Simulation summary

PBEsol+SOC gives Co2RhTi3 (space group P4/mmm, #123) a net magnetic moment of 0.19 μB per atom.